First-principles data

Task: estimate the r²SCAN result for Zn3TeS2 (Cc).
Answer: pressure coefficient of the band gap dE_g/dP 65.4 meV/GPa, calculated volumetric deformation potential of the energy gap -4.33 eV, calculated dE_g^dir/d ln V -4.33 eV and bulk modulus of elasticity 66.2 GPa

Task: estimate the r2SCAN+rVV10 result for Cs3TlAu6S5 (P31m).
Answer: pressure coefficient of the band gap dE_g/dP -42.3 meV/GPa, calculated volumetric deformation potential of the energy gap 0.60 eV, calculated dE_g^dir/d ln V 0.05 eV and bulk modulus of elasticity 14.3 GPa

Task: estimate the r²SCAN result for SmMg2H7 (P4_12_12) (remark: 4f levels left out).
Answer: pressure coefficient of the band gap dE_g/dP 5.8 meV/GPa, calculated volumetric deformation potential of the energy gap -0.41 eV, calculated dE_g^dir/d ln V -0.26 eV and bulk modulus of elasticity 70.6 GPa

Task: estimate the r²SCAN result for SrZr4N6 (Cmcm).
Answer: pressure coefficient of the band gap dE_g/dP -13.7 meV/GPa, calculated volumetric deformation potential of the energy gap 2.51 eV, calculated dE_g^dir/d ln V 2.51 eV and bulk modulus of elasticity 184 GPa

Task: estimate the r²SCAN result for HoScS3 (Pnma) (remark: 4f levels left out).
Answer: pressure coefficient of the band gap dE_g/dP -28.9 meV/GPa, calculated volumetric deformation potential of the energy gap 2.30 eV, calculated dE_g^dir/d ln V 1.02 eV and bulk modulus of elasticity 79.3 GPa

Q: What does r²SCAN give for Na2Cu(NO3)4 (P21/c)?
A: The pressure coefficient of the band gap dE_g/dP is 18.5 meV/GPa, the calculated volumetric deformation potential of the energy gap is -0.44 eV, the calculated dE_g^dir/d ln V is -0.05 eV, the d ln M/d ln V is 0.02 and the bulk modulus of elasticity is 23.8 GPa.

Task: estimate the r²SCAN result for La2ZrO5 (Pnma).
Answer: pressure coefficient of the band gap dE_g/dP -16.2 meV/GPa, calculated volumetric deformation potential of the energy gap 2.30 eV, calculated dE_g^dir/d ln V 0.44 eV and bulk modulus of elasticity 142 GPa

Q: What does r2SCAN+rVV10 give for C10H7N5O2 (Cc)?
A: The pressure coefficient of the band gap dE_g/dP is -126 meV/GPa, the calculated volumetric deformation potential of the energy gap is 1.58 eV, the calculated dE_g^dir/d ln V is 1.66 eV and the bulk modulus of elasticity is 12.6 GPa.

Task: estimate the r2SCAN+U result for Co2Fe3P6TeO24 (P1).
Answer: pressure coefficient of the band gap dE_g/dP 37.9 meV/GPa, calculated volumetric deformation potential of the energy gap -4.33 eV, d ln M/d ln V -0.01 and bulk modulus of elasticity 114 GPa

Task: estimate the r²SCAN result for Sr2TeF2 (I4/mmm).
Answer: pressure coefficient of the band gap dE_g/dP 20.3 meV/GPa, calculated volumetric deformation potential of the energy gap -1.02 eV, calculated dE_g^dir/d ln V -0.75 eV and bulk modulus of elasticity 50.5 GPa

Q: What does r2SCAN+rVV10 give for TlCdClF2 (P4mm)?
A: The pressure coefficient of the band gap dE_g/dP is 67.9 meV/GPa, the calculated volumetric deformation potential of the energy gap is -3.22 eV, the calculated dE_g^dir/d ln V is -1.47 eV and the bulk modulus of elasticity is 47.4 GPa.

Task: estimate the r²SCAN result for Nd2NCl3 (Pbcn) (remark: 4f levels left out).
Answer: pressure coefficient of the band gap dE_g/dP 9.9 meV/GPa, calculated volumetric deformation potential of the energy gap -0.54 eV, calculated dE_g^dir/d ln V -0.51 eV and bulk modulus of elasticity 54.8 GPa

Task: estimate the r²SCAN result for Ca5As3F (I4/mcm).
Answer: pressure coefficient of the band gap dE_g/dP -35.1 meV/GPa, calculated volumetric deformation potential of the energy gap 1.78 eV, calculated dE_g^dir/d ln V -1.61 eV and bulk modulus of elasticity 50.5 GPa

Q: What does r²SCAN give for CsCu5Se3 (Pmma)?
A: The pressure coefficient of the band gap dE_g/dP is -9.3 meV/GPa, the calculated volumetric deformation potential of the energy gap is 0.31 eV, the calculated dE_g^dir/d ln V is -0.02 eV and the bulk modulus of elasticity is 33.2 GPa.

Q: What does r2SCAN+rVV10 give for YMgScSe4 (Imma)?
A: The pressure coefficient of the band gap dE_g/dP is -24.1 meV/GPa, the calculated volumetric deformation potential of the energy gap is 1.46 eV, the calculated dE_g^dir/d ln V is 1.46 eV and the bulk modulus of elasticity is 60.7 GPa.

Task: estimate the r²SCAN result for ScNbPd2Sn2 (Pmn2_1).
Answer: pressure coefficient of the band gap dE_g/dP -0.6 meV/GPa, calculated volumetric deformation potential of the energy gap 0.08 eV, calculated dE_g^dir/d ln V -0.18 eV and bulk modulus of elasticity 126 GPa